Simulation summary

1. elementary step N$_2$O(ad) → N$_2$(ad) + O(ad) on acac-modified Rh(111) (ligand density 1.9 nm⁻²), 1.57 nm² cell, acac: acetylacetonate: harmonic transition-state theory on RPBE//rev-vdW-DF2 (remark: the reactant is unbound in this method, so this means little) lg(k$_{fwd}$/s⁻¹) at 200 °C 12.3, lg(k$_{fwd}$/s⁻¹) at 300 °C 12.5, lg(k$_{fwd}$/s⁻¹) at 400 °C 12.6